DFT results

With HSE06 on r2SCAN geometries, we obtain for a Zn atom (bonded to 4 O; 3.81 Å from the defect) at interstitial H (charge +1; as a hydroxyl; nearest metals Zn at 2.3 Å, Zn at 2.6 Å, In at 2.6 Å, In at 2.6 Å and Ga at 2.8 Å) in amorphous indium gallium zinc oxide with an atomic ratio of In:Ga:Zn = 5:1:3 (remark: such values missed their lab check; a learned potential made the glass) a nuclear quadrupole coupling constant C_Q of ⁶⁷Zn of -18.6 MHz.
Calculations on a Zn atom (bonded to 4 O at 1.91 to 2.06 Å) in amorphous indium gallium zinc oxide with an atomic ratio of In:Ga:Zn = 4:1:1 (defect-free quenched configuration #1) with DFT (r2SCAN) (remark: such values missed their lab check; a learned potential made the glass; the sign means little, as η is near 1) yield a nuclear quadrupole coupling constant C_Q of ⁶⁷Zn of -23.9 MHz and an EFG asymmetry parameter η of 0.98.
With DFT (r2SCAN), we obtain for a Zn atom (bonded to 4 O; to 3 O without the defect; 3.78 Å from the defect) at an O vacancy (charge +2; the missing O was bonded to 2 In and 2 Zn; nearest metals Zn at 2.2 Å, In at 2.3 Å, In at 2.4 Å, Zn at 2.5 Å and Zn at 3.4 Å) in amorphous InGaZnO4 (remark: such values missed their lab check; a learned potential made the glass) a nuclear quadrupole coupling constant C_Q of ⁶⁷Zn of 23.1 MHz and an EFG asymmetry parameter η of 0.39.
With HSE06 on r2SCAN geometries, we obtain for a Zn atom (bonded to 5 O; to 4 O without the defect; 3.71 Å from the defect) at an O vacancy (charge 0; the missing O was bonded to 2 In and 1 Zn; nearest metals In at 1.7 Å, Zn at 1.8 Å, In at 1.9 Å, In at 3.3 Å and Zn at 3.3 Å) in amorphous In-Ga-Zn oxide (In:Ga:Zn = 3:1:1) (remark: such values missed their lab check; a learned potential made the glass; it may ionize in a larger cell; includes a lasting rearrangement of the glass) a nuclear quadrupole coupling constant C_Q of ⁶⁷Zn of -16.4 MHz.
Calculations on a Zn atom (bonded to 4 O; 3.27 Å from the defect) at interstitial H (charge -1; as a hydroxyl; nearest metals Ga at 2.4 Å, Zn at 2.6 Å, In at 3.0 Å, Ga at 3.1 Å and Zn at 3.3 Å) in amorphous indium gallium zinc oxide with an atomic ratio of In:Ga:Zn = 1:3:2 with HSE06 on r2SCAN geometries (remark: such values missed their lab check; a learned potential made the glass; metals trap two of the electrons, and in HSE06 such forms are almost never as stable as charge +1; includes a lasting rearrangement of the glass) yield a nuclear quadrupole coupling constant C_Q of ⁶⁷Zn of 22.6 MHz.
Calculations on a Zn atom (bonded to 5 O at 2.02 to 2.12 Å) in amorphous indium gallium zinc oxide with an atomic ratio of In:Ga:Zn = 3:1:2 (defect-free quenched configuration #4) with DFT (r2SCAN) (remark: such values missed their lab check; a learned potential made the glass) yield a nuclear quadrupole coupling constant C_Q of ⁶⁷Zn of -18.0 MHz and an EFG asymmetry parameter η of 0.09.
With HSE06 on r2SCAN geometries, we obtain for a Zn atom (bonded to 5 O; 2.53 Å from the defect) at interstitial H (charge -1; as a hydroxyl; nearest metals In at 2.3 Å, In at 2.5 Å, Zn at 2.5 Å, In at 2.6 Å and In at 2.8 Å) in amorphous indium gallium zinc oxide with an atomic ratio of In:Ga:Zn = 4:2:3 (remark: such values missed their lab check; a learned potential made the glass; metals trap two of the electrons, and in HSE06 such forms are almost never as stable as charge +1) a nuclear quadrupole coupling constant C_Q of ⁶⁷Zn of -14.5 MHz.
With HSE06 on r2SCAN geometries, we obtain for a Zn atom (with a share of the trapped electrons; neighbours O at 1.95 and 2.11 Å; H at 2.01 Å; nearest metal Ga at 2.39 Å; 1.44 Å from the defect) at an O vacancy holding one H (charge -1; as H on metal; the missing O was bonded to 1 Ga and 3 Zn; nearest metals Zn at 1.4 Å, Zn at 1.9 Å, Zn at 2.0 Å, Ga at 2.3 Å and Zn at 3.3 Å) in amorphous Ga-Zn mixed oxide with a molar Ga-to-Zn ratio of 1:5 (remark: such values missed their lab check; a learned potential made the glass; it may ionize in a larger cell; metals trap two of the electrons, and in HSE06 such forms are almost never as stable as charge +1) a nuclear quadrupole coupling constant C_Q of ⁶⁷Zn of -39.7 MHz and an EFG asymmetry parameter η of 0.25.
Calculations on a Zn atom (bonded to 4 O; to 3 O without the defect; 3.60 Å from the defect) at interstitial H (charge -1; as H on metal; nearest metals Ga at 1.6 Å, Zn at 2.1 Å, Zn at 3.0 Å, In at 3.2 Å and Zn at 3.3 Å) in amorphous indium gallium zinc oxide with an atomic ratio of In:Ga:Zn = 1:1:2 with LAK on r2SCAN geometries (remark: such values missed their lab check; a learned potential made the glass; usually not the lowest form at this charge; includes a lasting rearrangement of the glass; the sign means little, as η is near 1) yield a nuclear quadrupole coupling constant C_Q of ⁶⁷Zn of 23.0 MHz.
Calculations on a Zn atom (bonded to 4 O; 2.82 Å from the defect) at interstitial H (charge +1; as a hydroxyl; nearest metals Zn at 2.6 Å, Ga at 2.7 Å, Zn at 2.8 Å, Zn at 2.8 Å and In at 2.9 Å) in amorphous In-Ga-Zn oxide (In:Ga:Zn = 5:1:6) with LAK on r2SCAN geometries (remark: such values missed their lab check; a learned potential made the glass) yield a nuclear quadrupole coupling constant C_Q of ⁶⁷Zn of 15.6 MHz.
Calculations on a Zn atom (bonded to 4 O at 1.92 to 2.01 Å) in amorphous In-Zn oxide (In:Zn = 1:5) (defect-free, quenched sample 2) with LAK on r2SCAN geometries (remark: such values missed their lab check; a learned potential made the glass) yield a nuclear quadrupole coupling constant C_Q of ⁶⁷Zn of -9.6 MHz.
With HSE06 on r2SCAN geometries, we obtain for a Zn atom (bonded to 4 O; 3.91 Å from the defect) at an O vacancy holding one H (charge -1; as H on metal; the missing O was bonded to 3 In and 1 Ga; nearest metals Ga at 1.6 Å, In at 2.2 Å, In at 2.4 Å, In at 2.5 Å and Ga at 3.4 Å) in amorphous indium gallium zinc oxide with an atomic ratio of In:Ga:Zn = 2:1:2 (remark: such values missed their lab check; a learned potential made the glass; it may ionize in a larger cell; metals trap two of the electrons, and in HSE06 such forms are almost never as stable as charge +1; includes a lasting rearrangement of the glass) a nuclear quadrupole coupling constant C_Q of ⁶⁷Zn of 19.6 MHz.
Calculations on a Zn atom (bonded to 4 O at 1.92 to 2.14 Å) in amorphous indium gallium zinc oxide with an atomic ratio of In:Ga:Zn = 1:1:4 (defect-free quenched configuration #3) with HSE06 on r2SCAN geometries (remark: such values missed their lab check; a learned potential made the glass) yield a nuclear quadrupole coupling constant C_Q of ⁶⁷Zn of -23.7 MHz.
Calculations on a Zn atom (bonded to 4 O; 3.99 Å from the defect) at interstitial H (charge -1; as a hydroxyl; nearest metals In at 2.6 Å, Zn at 2.6 Å, In at 2.6 Å, In at 2.6 Å and Zn at 2.7 Å) in amorphous indium gallium zinc oxide with an atomic ratio of In:Ga:Zn = 2:1:1 with HSE06 on r2SCAN geometries (remark: such values missed their lab check; a learned potential made the glass; it may ionize in a larger cell; metals trap two of the electrons, and in HSE06 such forms are almost never as stable as charge +1) yield a nuclear quadrupole coupling constant C_Q of ⁶⁷Zn of 26.1 MHz.
Calculations on a Zn atom (bonded to 4 O; 3.76 Å from the defect) at an O vacancy holding two H (charge +2; as one H on metal and a hydroxyl; the missing O was bonded to 1 In, 1 Ga and 2 Zn; nearest metals Ga at 1.9 Å, Zn at 2.0 Å, Zn at 2.2 Å, In at 3.1 Å and Ga at 3.5 Å) in amorphous indium gallium zinc oxide with an atomic ratio of In:Ga:Zn = 1:3:6 with HSE06 on r2SCAN geometries (remark: such values missed their lab check; a learned potential made the glass) yield a nuclear quadrupole coupling constant C_Q of ⁶⁷Zn of -17.7 MHz.
Calculations on a Zn atom (bonded to 4 O; 3.30 Å from the defect) at an O vacancy holding one H (charge +1; as H on metal; the missing O was bonded to 2 Ga and 1 Zn; nearest metals Ga at 1.7 Å, Zn at 2.9 Å, Ga at 3.0 Å, Zn at 3.4 Å and Zn at 3.4 Å) in amorphous Ga-Zn oxide (Ga:Zn = 1:2) with DFT (r2SCAN) (remark: such values missed their lab check; a learned potential made the glass) yield a nuclear quadrupole coupling constant C_Q of ⁶⁷Zn of 36.9 MHz and an EFG asymmetry parameter η of 0.44.